Simulation summary

CdZnS<sub>2</sub> in P3m1 by DFT (LDA) => cell volume per atom 21.3 Å3/atom
Cs<sub>2</sub>AgSbI<sub>6</sub> in P4/mmm by LAK => cell volume per atom 46.2 Å3/atom